First-principles data

Formula  System  Theory  Remark  Reaction energy for passivation exchanging atoms with gas-phase N2 and H2, Fermi level at mid-gap of Si0.75Ge0.25, exothermic negative [eV]  Passivation energy ΔE_pass with NH3 as precursor and 1/2 H2 as by-product (negative = exothermic), E_F at midgap of Si0.75Ge0.25 [eV]
Si dangling bond (backed by two O and one Si) with added NH2 near the interface of SiO2 on Si0.75Ge0.25(110) strained to Si  1.4 Å into the a-SiO2 from interface 1  DFT-HSE06  one site in one model; the site was built around H, so may be tight; a lower structure may be missing; not checked against measurements  -2.84  -1.73